First-principles data

formula & symmetry & theory & remark & E$_{form}$ [eV per atom] \\
\hline
ScGa2AlN4 & Pmm2 & r²SCAN & - & -1.13 \\
Hf$_{2}$Ir$_{6}$Pt$_{3}$Zr & No. 12 & SCAN+rVV10 & - & -1.04 \\
As$_{4}$Ba$_{3}$P$_{2}$Sr$_{3}$ & No. 189 & LDA & doubtful: it includes the strain energy of another functional's geometry & -1.17 \\
Nb$_{2}$RuTa & No. 216 & r²SCAN & - & -0.26 \\
AlCuLa$_{2}$ & No. 25 & LDA & doubtful: it includes the strain energy of another functional's geometry & -0.20 \\
RhPt2Si & C2/m & r²SCAN-L & doubtful: it includes the strain energy of another functional's geometry & -0.45 \\
MgPb$_{3}$S$_{4}$ & No. 166 & PET-MAD-S 1.6 (machine-learned potential) & - & -0.91 \\
I$_{5}$In$_{4}$K & No. 87 & r²SCAN & - & -0.86 \\
Hf$_{4}$S$_{6}$Se$_{4}$Zr & No. 156 & BEEF-vdW & - & -1.52 \\
CGe$_{2}$Si$_{3}$ & No. 119 & r²SCAN-L & - & 0.29 \\
GaO$_{4}$Sr$_{2}$ & No. 139 & r²SCAN & - & -2.43 \\
Al$_{2}$AsIn$_{2}$Sb$_{3}$ & No. 160 & r²SCAN & - & -0.27 \\
Cs$_{2}$SiTe$_{4}$Zn & No. 121 & LDA & - & -0.62 \\
Au$_{2}$Ge$_{2}$MgSr & No. 164 & PBEsol+SOC & doubtful: it includes the strain energy of another functional's geometry & -0.56 \\
Al$_{5}$AsGaSb$_{5}$ & No. 8 & HSE & - & -0.31 \\
AlS$_{4}$W & No. 65 & r²SCAN & - & -0.69 \\
Ba$_{2}$La$_{2}$STe$_{3}$ & No. 8 & PET-OMAD-S (machine-learned potential) & - & -1.65 \\
Al5As2Sb3 & Imm2 & GGA-PBEsol & - & -0.23 \\
AgCu$_{2}$Sn$_{2}$ & No. 187 & r²SCAN & - & 0.28 \\
MgZrAg & P4/nmm & r²SCAN & - & -0.14 \\
MgPb$_{2}$S$_{4}$Sn & No. 10 & optB86b-vdW & doubtful: it includes the strain energy of another functional's geometry & -0.85 \\
Ba$_{4}$BiO$_{10}$P$_{3}$ & No. 1 & r²SCAN & - & -2.49 \\
Au$_{7}$Si & No. 225 & GGA-PBEsol & - & 0.06 \\
Li$_{2}$Na$_{2}$O$_{4}$Ti & No. 12 & GGA-PBEsol & - & -2.28 \\